Simulation summary

Within r²SCAN+SOC, a neutral Mg-on-Al antisite defect in Mg-Pd-Al compound Mg$_{3}$Pd$_{4}$Al$_{2}$ (space group P$\bar{3}$m1) (supercell size: 36 atoms) is found to have a density of states within about 0.4 eV of the Fermi level of 0.358 states/eV per atom.
Within r2SCAN, Si-site Sn in Ge$_{3}$SiC$_{4}$ (space group Pm) (1 out of 4) is found to have a lattice constant a of 4.638 Å, a lattice constant b of 2.876 Å, a lattice constant c of 7.622 Å, a mean distance from the doped site to its nearest neighbour of 2.246 Å and a change in volume per atom of 4.053 %.
The (100) surface of Cs2MoOBr5 (space group I4mm) (3.7 Å film) was studied in LDA, where its largest spin moment on one atom equals 0.798 μB.
A (101)-cut slab of Ba-Mg compound BaMg (~12 Å thick, outermost Ba replaced by Ca) was studied in PBEsol, where its density of states within about 0.2 eV of the Fermi level equals 0.949 states/eV per atom.
Within BEEF-vdW, the indium gallium arsenide In$_{5}$Ga$_{2}$As$_{7}$ (space group R3m) (remark: doubtful: it includes the strain energy of another functional's geometry) is found to have an energy of formation of -0.22 eV/atom.
the AgBa$_{2}$SbO$_{6}$(100) surface (space group I4/m) (film 5.6 angstroms in thickness) was studied in HSE06, where its mean distance to the nearest neighbour equals 2.065 Å, its distance between the film's outermost nuclei equals 5.073 Å and its shortest distance between two atoms equals 1.871 Å.
BaSiTe$_{3}$ (space group P$\bar{1}$) was studied in PBEsol, where its energy of formation equals -0.71 eV/atom.
Within PBEsol, the barium tantalum ruthenium arsenide BaTaRuAs$_{2}$ (space group I$\bar{4}$m2) is found to have a density of states within about 0.4 eV of the Fermi level of 0.540 states/eV per atom.
FeCo5Pd2 (space group P3m1) was studied in PBEsol, where its lattice constant a equals 2.565 Å, its lattice constant c equals 16.47 Å, its density equals 9.972 g/cm³, its mean distance to the nearest neighbour equals 2.467 Å and its shortest distance between two atoms equals 2.409 Å.
A neutral native Nb interstitial in niobium indium gallium carbide Nb$_{4}$InGaC$_{2}$ (space group P$\bar{6}$m2) (supercell size: 32 atoms) was studied in r2SCAN, where its largest shift of a host atom equals 1.811 Å.
Within HSE06, the (110) surface plane of hafnium tungsten oxide HfWO$_{4}$ (space group I4$_{1}$md) (film 9.6 angstroms in thickness) is found to have an electron affinity of 4.36 eV.
Within WC, the hafnium zirconium cobalt antimonide Hf$_{3}$Zr$_{3}$CoSb$_{2}$ (space group P$\bar{6}$2m) is found to have a density of states within about 0.4 eV of the Fermi level of 0.839 states/eV per atom.